Computed values

According to r2SCAN+U, Bi2NiZrO6 (P21/c) has a single-crystal elastic constant C11 of 240 GPa, a single-crystal elastic constant C12 of 114 GPa, a single-crystal elastic constant C13 of 116 GPa, a single-crystal elastic constant C22 of 231 GPa, a single-crystal elastic constant C23 of 120 GPa and a single-crystal elastic constant C33 of 233 GPa.
According to DFT-r2SCAN, ScHfGa3 (Cmcm) has a principal component of the electric field gradient at the scandium site of -1.94 ×10²¹ V/m², an asymmetry parameter η of the Sc EFG tensor of 0.39, a Sc quadrupolar coupling magnitude of 10.3 MHz, a highest-frequency Sc NQR line of 2.17 MHz, a principal component of the electric field gradient at the hafnium site of -13.5 ×10²¹ V/m² and an asymmetry parameter η of the Hf EFG tensor of 0.38.
According to DFT-r2SCAN, MgCoSi3 (Cmmm) has a cell volume per atom of 15.1 Å^3/atom.
At the DFT-r2SCAN level, MgIr2 (C2/m) shows a Fermi-level density of states g(EF) in the presence of SOC of 0.84 per eV per atom and a binding energy per atom relative to free atoms (SOC included) of 5.07 eV/atom.